DFT results

formula, system, functional, e²qQ/h for ⁶⁹Ga [MHz], integrated spin magnetization in the atom's Voronoi volume [electrons]
wurtzite gallium mononitride, "B_Ga-Mn_Ga associate, charge 0, spin 2, about C1 symmetry, nucleus: Ga with 4 N at 1.94 to 1.96 Å, 3.24 Å from the atom with the most spin", r2SCAN on HSE06 geometries, 3.17, 0.011